Simulation summary

Mn2 S6 Ta1 (space group C2/m), sheet, 1L | r²SCAN | calculated bandgap energy 0.00 eV
In4Ga4As3Sb5 (space group Pmm2), neutral As vacancy (site 2 of 3), 32-atom cell, from the pure elements | HSE06 (remark: doubtful: it includes the strain energy of another functional's geometry) | ΔEf 2.96 eV
Ag4 Au3, (001) film, approximately 12 Å thick, with Hg on the outermost Ag sites | TM | E_vac − EF 4.41 eV
Co3 Fe4 Ni2 Pt1 (space group Amm2) | GGA-PBEsol | lowest zone-center optical phonon frequency (negative if imaginary) 104.0 cm^-1
HgGaAlS3Se (space group P1) | LAK (remark: doubtful) | direction-averaged hole mass mh (harmonic mean) 0.525 m0
Co6 Pd1 Pt5 (space group Immm) | r²SCAN (remark: doubtful: the cells may be in different spin or electronic states, so their differences needn't come from the stated change) | ρ 14.92 g/cm3 | average nearest-neighbor distance 2.643 Å | cell parameter a 3.784 Å | lattice parameter b 7.459 Å | length of lattice vector c 11.32 Å
Mg2 O4 Si1 (space group Cmc21), H_O (site 1 of 4), 1 of 24 replaced | r²SCAN+D3(BJ) | total magnetic moment per cell 1 μB | maximum local spin moment 0.086 μB
Cu2 Pt1, (001) film, approximately 11 Å thick, with Ag on the outermost Cu sites | MS1 | calculated bandgap energy 0.00 eV
(110) Al3 Ir1 Rh2 surface (space group P4/mmm), 8.4 Å thick film | GGA-PBEsol | surface energy 2.14 J/m^2
Bi1 Sb1 Te3, sheet | r²SCAN | cell parameter a 4.345 Å | lattice parameter b 7.537 Å | average nearest-neighbor distance 3.063 Å | separation of the outermost nuclei along the surface normal 7.461 Å | average distance between Te and its 3 nearest neighbours 3.086 Å
Ag2 Cu1 P1 S4 (space group I-4) | HSE03 | calculated bandgap energy 2.17 eV
(110) Ni3 Sc2 Y1 surface (space group P4/mmm), 9.0 Å thick film | HSE06 | calculated bandgap energy 0.00 eV
Ga4AlN4P (space group Imm2) | MS-PBEl | density of states N(E) averaged over approximately EF ± 0.4 eV 0.047 states/eV per atom
Ca1 Mg6 Zn6 (space group P6/mmm) | r²SCAN+D3(BJ) | density of states N(E) averaged over approximately EF ± 0.4 eV 0.289 states/eV per atom
In2Al2P3As (space group P3m1), (11-20) surface, 4.0 Å film | sX-LDA | ionization potential (IP) 6.14 eV
Mg5In (space group Amm2), (100) surface, 6.5 Å film | GGA-PBEsol | E_vac − EF 3.39 eV
Al1 Cr3 Mn2 S8 (space group R-3m) | MS-B86bl | maximum local spin moment 4.289 μB
Ag1 Ca1 Pd1 (space group Imma) | r²SCAN | bulk modulus B0 83 GPa
Br2 Cl4 Cs2 Mn1 (space group I4/mmm) | LDA | maximum local spin moment 2.780 μB | MAE (positive for easy axis) -0.068 meV/atom | volumetric magnetocrystalline anisotropy Kmc (positive for easy axis, negative for easy plane) -0.366 MJ/m³ | orbital contribution to the magnetic moment of the most magnetic element -0.002 μB
C3 Hf8 N2 (space group C2/m), Se_C (site 2 of 2), 1 of 6 replaced | PET-OMat-S (machine-learned potential) | substitution energy E_sub 2.46 eV
MgSc2Co (space group P4/mmm), (110) surface, 4.4 Å film | HSE06 | calculated bandgap energy 0.00 eV
BeY3CrS7 (space group P63), Sb substituting for S (site 2 of 3), 1 in 14 | LDA (remark: not the ground state) | total magnetic moment per cell 5.05 μB | maximum local spin moment 2.547 μB
Y2Co2Ga (space group Cmmm), (100) surface, 7.4 Å film | GGA-PBEsol | surface energy 1.61 J/m^2
(10-10) Cu1 In1 Y1 surface (space group P-62m), 6.4 Å thick film | GGA-PBEsol | density of states N(E) averaged over approximately EF ± 0.2 eV 1.051 states/eV per atom
Zr3HfTi2Pd6 (space group Cmmm) | PET-MAD-S 1.6 (machine-learned potential) | volume 17.5 A^3/atom
LaPbSbO6 (space group P312), (11-20) surface, 8.2 Å film | HLE16 | ionization potential (IP) 8.38 eV
(100) In1 Ir2 Zr1 surface (space group I4/mmm), 4.3 Å thick film | vdW-DF-C09 (remark: doubtful: it includes the strain energy of another functional's geometry) | surface energy 2.36 J/m^2
Al4 Co1 Ni1 Pt4 Ti2 (space group Cm) | r²SCAN+rVV10 (remark: doubtful: it includes the strain energy of another functional's geometry) | ΔH_mix relative to TiCoPt2Al2 (Amm2) and TiNiPt2Al2 (Amm2) 0.065 meV/atom
BaScAu (space group P4/nmm), (101) surface, 12.1 Å film | r²SCAN | surface energy 0.80 J/m^2
S2 Se1 Y4 (space group R-3m), Br_S, 1 of 8 replaced | r²SCAN+SOC | density of states N(E) averaged over approximately EF ± 0.4 eV 0.564 states/eV per atom
(11-20) Ba1 Cu2 Si2 Sr1 surface (space group P-3m1), 6.1 Å thick film | SG4 (remark: doubtful: it includes the strain energy of another functional's geometry) | surface energy 0.95 J/m^2
NiBiTe (space group P3m1), (11-20) surface, 12.0 Å film | HSE06 | calculated bandgap energy 0.00 eV